{"formula": "diamond cubic Si", "sg": "Fd-3m", "case": "Te on Si's site next to interstitial N, charge +1, Cs symmetry, local vibrational mode: the 3rd highest of 3, mostly of atoms other than the defect's N", "xc": "PBEsol at r2SCAN's lattice", "harmonic wavenumber (64-site cell, one k-point) [cm-1]": 580}
{"formula": "Cu", "sg": "Fm-3m", "case": "Ru-O pair (Ru on Cu's site and interstitial O), 108-site supercell, 2.00 Å apart, sharing 4 host neighbours, O beside 5 Cu", "xc": "PBEsol on rescaled r2SCAN geometries", "remark": "not checked against measurements", "binding energy (positive if they attract) [eV]": 0.044}
{"formula": "polar orthorhombic (Pca21) HfO2 with Si on 6.25% of the cation sites", "case": "(111) film at +2% biaxial strain, one quasi-random Hf30Si2O64 cell, uniform polarization reversal with the polar and spacer layers swapping roles", "xc": "DFT (PBEsol)", "remark": "the same calculation in r2SCAN+rVV10 missed its lab check; the polar phase is strongly distorted; another path to the same state is lower; real films switch at far lower fields", "intrinsic coercive field from the path's steepest slope (forward) [MV/cm]": 7.3, "intrinsic coercive field from the path's steepest slope (backward) [MV/cm]": 13.6}
{"formula": "bare AlN(10-10)", "case": "C atom (in C6H18HfN3; bonded to 3 H and N; C-N 1.48 Å; one of 5 alike) of the adsorbed product of the step Hf(NMe2)4 → Hf(NMe2)3* + NMe2*, coverage 1.08 per nm²", "xc": "PBEsol ΔSCF on r2SCAN+rVV10 geometries", "remark": "not checked against measurements; the product may have lower forms", "core-level C 1s binding-energy shift (relative to C bonded to 3 H and N in gaseous Hf(NMe2)4) [eV]": -0.19}
{"formula": "aqueous cleavage of the Ga-N bond of [Ga(OH)3-NH2]⁻ (a cluster model of GaN in an alkali) by water", "case": "3 further explicit waters, in pure water, hydrolysis", "xc": "r2SCAN-D4/SMD//B3LYP-D4", "remark": "this method missed its lab check; the metal has fewer neighbors than in many solids, so may react far more easily than its film; the metal may hold too few waters; ωB97M-V's barriers on metals are below measured ones", "Gibbs energy barrier at 25 °C (largest rise from the reactants or any minimum reached first) [kJ/mol]": 9.5, "log10 of the Eyring rate per bond in s⁻¹ (25 °C, in pure water)": 11.1}
{"formula": "I atom transfer from adsorbed SiFI to the Si-terminated TaSi2(10-12) surface, leaving SiF*", "xc": "RPBE//rev-vdW-DF2", "activation barrier from the adsorbed reactant [eV]": 0.15}
{"formula": "the gas-phase reaction Se(NEt2)2 + H2O → Se(NEt2)(OH) + HNEt2", "xc": "r2SCAN-D4//PBE0-D3(BJ)", "remark": "not checked against measurements", "reaction enthalpy at 298 K [kJ/mol]": 14.8}
{"formula": "hexagonal La2O3", "sg": "P-3m1", "case": "N substitutional on O, in its lowest form at each charge", "xc": "hybrid DFT (HSE06)", "remark": "not checked against measurements", "change in formation energy at a hydrostatic volume change of -1.5% (charge -1, Fermi level at the valence band top) [meV]": 32, "change in formation energy at a hydrostatic volume change of +1.5% (charge -1, Fermi level at the valence band top) [meV]": -37, "change in formation energy at -2% biaxial strain in the (001) plane (charge -1, Fermi level at the valence band top) [meV]": 90, "change in formation energy at +2% biaxial strain in the (001) plane (charge -1, Fermi level at the valence band top) [meV]": -212, "change in formation energy at -1% strain under uniaxial stress along [100] (charge -1, Fermi level at the valence band top) [meV]": -23, "change in formation energy at +1% strain under uniaxial stress along [100] (charge -1, Fermi level at the valence band top) [meV]": -27}
{"formula": "pristine Ru(0001) compared to a-Ta2O5 with a surface OH density of 4.7 per nm²", "case": "initial uptake of tricarbonyl(2,3-dimethylbutadiene)ruthenium with no inhibitor, precursor at 10 Pa", "xc": "transition-state theory on r2SCAN+rVV10 (no better than guessing on published processes)", "remark": "this method missed its lab check on sticking probabilities; first steps on ideal surfaces, not a film's selectivity; one patch of a glass that a learned potential made; the limits are for a further step that takes 1 s or no time; the slab has a lower form; this approach missed its lab check on selectivity; uptake on Ru(0001) may be too high; uptake on Ta2O5 may be too low", "lower limit of log10 of the uptake rate on Ru(0001) over that on Ta2O5 (150 °C)": 3.4, "lower limit of log10 of the uptake rate on Ru(0001) over that on Ta2O5 (250 °C)": 4.0, "lower limit of log10 of the uptake rate on Ru(0001) over that on Ta2O5 (350 °C)": 4.3, "upper limit of log10 of the uptake rate on Ru(0001) over that on Ta2O5 (150 °C)": 6.2, "upper limit of log10 of the uptake rate on Ru(0001) over that on Ta2O5 (250 °C)": 8.7, "upper limit of log10 of the uptake rate on Ru(0001) over that on Ta2O5 (350 °C)": 10.4}
{"formula": "aluminum-doped HfO2 in the polar Pca2_1 phase, Al on 6.25% of cation sites with compensating V_O on 1.56% of O sites", "case": "(001) film at +2% biaxial strain, one quasi-random Hf30Al2O63 cell, single domain, axis 1 the long one and 3 along the polarization as counted from fluorite", "xc": "DFT (LDA)", "remark": "not checked against measurements", "elastic constant C44 [GPa]": 76, "elastic constant C55 [GPa]": 55, "elastic constant C66 [GPa]": 93}
{"formula": "the reaction N2* → 2 N* on Ir(111) precovered with 7.8 NH per nm²", "case": "1.03 nm² cell", "xc": "harmonic transition-state theory on RPBE//rev-vdW-DF2", "remark": "the layer rearranges into a higher form than its reference, and a lower one may exist", "log10 of the backward rate constant in s⁻¹ (300 °C, per site at unit coverages)": -2.5, "log10 of the reaction probability per collision from the gas (300 °C, if the layer doesn't block it)": -38.6}
{"formula": "post-reactive complex for CoCl2 + AlH3 → CoHCl + AlH2Cl (ligand exchange, gas phase)", "case": "quartet", "xc": "PBE0-D3(BJ)//ωB97X-D3(BJ)", "remark": "not checked against measurements", "enthalpy at 298 K relative to the separated reactants [kJ/mol]": -159.4}
{"formula": "a-InGaZnO (In:Ga:Zn = 2:1:2)", "case": "O atom (neighbours Zn at 1.87 Å (which has 4 O), Zn at 1.91 Å (4 O), In at 2.03 Å (5 O); 3.4 Å from the defect) at an O vacancy holding one H (charge -1; as H on metal; the missing O was bonded to 2 In and 2 Zn; nearest metals Zn at 2.0 Å, In at 2.1 Å, In at 2.3 Å, Zn at 2.4 Å and Ga at 2.7 Å)", "xc": "LAK on r2SCAN geometries", "remark": "such values missed their lab check; a learned potential made the glass; it may ionize in a larger cell; metals trap two of the electrons, and in HSE06 such forms are almost never as stable as charge +1", "quadrupole coupling C_Q of ¹⁷O [MHz]": 3.72, "field-gradient asymmetry η": 0.55}
{"formula": "bare TiN(100)", "case": "MoCl5 adsorbed on a full inhibitor layer of HCOOH (bound by HCOOH → CHO2* + ½ H2; 5.6 per nm²), 1.78 nm² cell", "xc": "transition-state theory on optB88-vdW//r2SCAN+rVV10", "remark": "not checked against measurements; each molecule is taken to wait as the bound ion; the adsorbed precursor is ionized, so this holds only at about one per cell; with estimated vibrations", "Arrhenius activation energy of molecular desorption (400 °C) [eV]": 1.20, "log10 of the rate constant of molecular desorption in s⁻¹ (250 °C)": 5.2, "log10 of the rate constant of molecular desorption in s⁻¹ (400 °C)": 7.9, "log10 of the rate constant of molecular desorption in s⁻¹ (550 °C)": 9.5}
{"formula": "wurtzite GaN", "case": "Ag substitutional on Ga, net spin 2 μB at charge 0 and 1 μB at charge -1", "xc": "HISS", "remark": "such values missed their lab check", "emission width at 0 K (electron capture at charge 0) [eV]": 0.37, "emission width at 0 K (hole capture at charge -1) [eV]": 0.36}
{"formula": "baddeleyite (ZrO2)", "case": "interstitial H next to a C substitutional on O, charge +3, at a 3-fold site of O, C1 symmetry, local vibrational mode: the highest of 5, mainly a stretch of C-H", "xc": "PBEsol at r2SCAN's lattice", "harmonic wavenumber [cm-1]": 2972}